Rb2O6IBr [Cm] was studied in GGA-PBEsol, where its K0 equals 23 GPa.

Within MACE-MPA-0+D3(BJ) (machine-learned potential), PtZrS4 [P2/m] is found to have a K0 of 51 GPa.

Na2Zn3Te4 [P-43m] was studied in PET-OMAD-S (machine-learned potential), where its K0 equals 32 GPa.

AlGaN2 [P4/mmm] was studied in PET-OMat-S (machine-learned potential), where its K0 equals 212 GPa.

Ni3CoZr4Si4 [Pm] was studied in MACE-MPA-0 (machine-learned potential), where its K0 equals 158 GPa.

Within PBE+D4, Al2GaAs3 [P3m1] is found to have a K0 of 72 GPa.

Within SevenNet-l3i5 (machine-learned potential), ZrTeO4 [Cmmm] is found to have a K0 of 155 GPa.

NiCo2Cu3 [P4/mmm] was studied in SevenNet-l3i5 (machine-learned potential), where its K0 equals 178 GPa.

Within GFN1-xTB (tight binding), Ga4InP5 [I-4] is found to have a K0 of 72 GPa.

CoNb [Pm-3m] was studied in GGA-PBE, where its K0 equals 193 GPa.

Within SevenNet-l3i5 (machine-learned potential), ReFe2 [P6_3/mmc] is found to have a K0 of 263 GPa.

Ba [I4/mmm] was studied in r²SCAN, where its K0 equals 8 GPa. Experimentally, Ba (bcc, Im-3m) has a bulk modulus of 10.3 GPa (298 K, annealed).

cubic HfPbO3 [Pm-3m] was studied in PET-OMat-S (machine-learned potential), where its K0 equals 166 GPa. Experimentally, HfPbO3 (orthorhombic perovskite, Pbam) has a bulk modulus of 142 GPa.

Si4Ge3C [P-43m] was studied in GFN1-xTB (tight binding), where its K0 equals 100 GPa.

Hg5Se4Te [I-4m2] was studied in PET-OMAD-S (machine-learned potential), where its K0 equals 47 GPa.

WNbSe2Te2 [P3m1] was studied in optB88-vdW, where its K0 equals 40 GPa.

IrO2 [P4_2/mnm] was studied in GGA-PBEsol, where its K0 equals 300 GPa.

Zr2W3N5 [R-3m] was studied in MACE-MPA-0 (machine-learned potential), where its K0 equals 226 GPa.

Within PET-OMat-S (machine-learned potential), VLi3S4 [P-43m] is found to have a K0 of 12 GPa.

Nb2TaSb3 [Cm] was studied in PET-OMat-S+D3(BJ) (machine-learned potential), where its K0 equals 141 GPa.

Cd [Fm-3m] was studied in AM05, where its K0 equals 65 GPa. As measured, Cd (P63/mmc) has a bulk modulus of 47.7 GPa.

Within PET-MAD-S 1.6 (machine-learned potential), Ga2InB3As2P4 [P1] is found to have a K0 of 96 GPa.

Within PET-OMAD-S+D3(BJ) (machine-learned potential), ZrCdCSe [P3m1] is found to have a K0 of 54 GPa.

Ga2TeSe [R3m] was studied in PET-OMAD-S+D3(BJ) (machine-learned potential), where its K0 equals 37 GPa.